Calculated properties

Within PBEsol+SOC, HfTiVTe6 in P3m1 is found to have a net magnetic moment μ of 0.1 μB/atom.
Within PET-OMat-S (machine-learned potential), orthorhombic ScCrB$_4$ in Cmmm is found to have a modulus of rigidity (Hill average) of 198.4 GPa, a Young's modulus (Voigt–Reuss–Hill average) of 458.7 GPa, a Poisson's ratio (Voigt–Reuss–Hill average) of 0.156, a v$_L$ (polycrystal) of 10.60 km s⁻¹, a v$_t$ (polycrystal) of 6.767 km s⁻¹ and a Debye temperature Θ$_D$ from the average sound velocity of 1066 K.
Within vdW-DF-cx, SrNiRuGe2 in I-4m2 (-1.6% biaxial strain in the (100) plane) is found to have a mean density of states in a window of roughly ±0.2 eV centred on E$_F$ of 0.384 states/eV per atom.
GdCuO2 in R-3m was studied in HSE06, where its electron effective mass m* equals 0.62 m₀.